r²SCAN gives TlO4Br (001) (space group Pnma, No. 62) (3.8 Å thick film) an electron affinity (EA) of 3.74 eV.
HSE06+D3(BJ) predicts that a two-dimensional crystal of YBr3 (space group R-3, No. 148) (3-layer-thick film) has an electron affinity (EA) of 3.10 eV.